{"formula": "rutile-type RuO2", "case": "neutral native O interstitial, supercell of 24 atoms", "xc": "DFT-PBE", "density of states within about 0.4 eV of the Fermi level [states/eV per atom]": 0.612}
{"formula": "B1 C2 Sc2", "sg": "I4/mmm, #139", "case": "-0.75% biaxial strain in the (001) plane", "xc": "DFT-PBEsol", "density of states within about 0.4 eV of the Fermi level [states/eV per atom]": 0.357}
{"formula": "Ag3 Au3 Sn2", "sg": "Amm2, #38", "xc": "r2SCAN+rVV10+SOC", "density of states within about 0.4 eV of the Fermi level [states/eV per atom]": 0.295}
{"formula": "NbReSi", "sg": "P31m", "case": "As substituting for Si (6-fold site), 1 in 9", "xc": "DFT (r2SCAN)", "density of states within about 0.4 eV of the Fermi level [states/eV per atom]": 0.444}
{"formula": "B2 Co3 Fe1", "sg": "Fmm2, #42", "xc": "DFT (r2SCAN)", "density of states within about 0.4 eV of the Fermi level [states/eV per atom]": 0.551, "spin polarisation near the Fermi level [%]": -56.49, "largest spin moment on one atom [μB]": 2.633}
{"formula": "Nb1 O4 Ti1", "sg": "Pmn2_1, #31", "xc": "DFT (r2SCAN)", "density of states within about 0.4 eV of the Fermi level [states/eV per atom]": 0.399}
{"formula": "Al1 N1 Zr2", "sg": "P6_3/mmc, #194", "case": "P at the N position, 1 in every 8 substituted", "xc": "DFT-PBE", "density of states within about 0.4 eV of the Fermi level [states/eV per atom]": 0.381}
{"formula": "Ga1 Mg6 Sb1", "sg": "Pmm2, #25", "xc": "DFT (r2SCAN)", "density of states within about 0.4 eV of the Fermi level [states/eV per atom]": 0.406}